TiCoNi2Si2 (space group Pmc21), (010) surface, 20.5 Å film / LDA / work function φ 4.31 eV
MoSSe (space group P3m1), sheet, 5 layers / r²SCAN+D3(BJ) (remark: doubtful) / work function φ 3.81 eV
NiPt, thin (100)-oriented layer, approx. thickness: 9 Å, orientation: {111} (parent cubic basis), substitution: Pd for outermost Pt / BLYP / work function φ 4.62 eV
NbWTe₄ (space group Cm, no. 8), isolated sheet, thickness of 2 layers / PBE+D3(BJ) / work function φ 4.91 eV
NbAs (space group I41md), (110) surface, 3.6 Å film / LDA / work function φ 4.54 eV
MgNSe₃ (space group R3̄, no. 148), isolated sheet, thickness of 2 layers / LDA / work function φ 5.57 eV
CGeSi₄ (space group Imm2, no. 44), (010) facet, 7.2 Å slab / PBEsol / work function φ 4.85 eV
C54 TiSi2 (space group Fddd), (001) surface, 6.4 Å film / PBEsol / work function φ 3.85 eV; vs observed: TiSi2 (Fddd): work function 4.1 eV
CoAuC2Se2 (space group Pc), (010) surface, 11.3 Å film / r²SCAN+rVV10 / work function φ 5.12 eV
Ti₂Ag (space group I4/mmm, no. 139), (001) facet, 18.1 Å slab / PBE / work function φ 3.89 eV
Sc2Pt (space group Pnma), (001) surface, 4.1 Å film / PBE / work function φ 2.75 eV
CoNiSi4 (space group I41/amd), (110) surface, 5.7 Å film / PBE / work function φ 4.89 eV
HfTi3, (0001) film, about 9 Å thick, with Zr for the outermost Hf / PBEsol / work function φ 4.43 eV
VW₃ (space group Cmmm, no. 65), (010) facet, 8.9 Å slab / PBEsol / work function φ 4.88 eV
InSb (space group P4/nmm, no. 129), isolated sheet, 1-layer-thick film / PBE+D3(BJ) (remark: doubtful) / work function φ 4.52 eV; vs observed: InSb (zinc blende, F-43m): work function 4.77 eV
Hf₄CN₂ (space group I4̄m2, no. 119), (100) facet, 9.0 Å slab / PBEsol / work function φ 3.08 eV